## Al3Ti in I4/mmm, interstitial F atom, F2 partial pressure of 1 bar, provided no compound precipitates
r²SCAN results
remark: not checked against measurements; beyond the dilute limit, so only a formal value
base-10 logarithm of the solid solubility of fluorine at 100 °C in atoms per matrix atom: 15.2
base-10 logarithm of the solid solubility of fluorine at 400 °C in atoms per matrix atom: 6.7
base-10 logarithm of the solid solubility of fluorine at 800 °C in atoms per matrix atom: 2.8

## m-HfO2 (010) slab in vacuum (P21/c, 6 cation layers), after adsorption of 2 H2O per 26 Å² on each of the two surfaces
r²SCAN+rVV10 results
remark: this method missed its lab check
E_surf (mean of both faces, relative to the crystal and free H2O at 0 K): -0.2 J/m^2
adsorption energy per H2O relative to the bare film (negative if favorable): -1.622 eV